Computed values

Compound  Symmetry  Case  Functional  Remark  Result
Ta₂AgF₁₂(100) surface  P1̄  F-terminated, with 2 F beneath  r2SCAN+rVV10  -  specific surface energy 0.22 J m⁻²
Zr2Ni7  C2/m  (001) surface, ending in 2 Ni over Zr  r2SCAN  -  specific surface energy 2.38 J m⁻²
Ag₂S₂O₇(010) surface  P1̄  O-terminated, with O beneath, from the bulk band edges  HSE06  -  EA 3.85 eV
stannite Cu2ZnGeSe4  I-42m  Pr on Cu's site  r2SCAN with HSE06 band edges  further charges may be stable; 4f levels left out  trap level Et − Ev (0/2+) 0.67 eV; trap depth Ec − Et (0/2+) 0.13 eV